Simulation summary

* OSc3Zr in Cm, monoclinic: r²SCAN C46 0.6 GPa
* lithium orthomolybdate in R-3, rhombohedral: r²SCAN C15 -0.2 GPa